{"formula": "Cs2Te3", "sg": "Cmc21", "xc": "DFT-PBEsol", "transverse speed of sound in a polycrystal [km/s]": 1.318, "elastic Debye temperature [K]": 124.8}
{"formula": "Mg3Bi", "sg": "Pm-3m", "xc": "DFT-r2SCAN", "remark": "doubtful", "transverse speed of sound in a polycrystal [km/s]": 1.420, "elastic Debye temperature [K]": 166.1}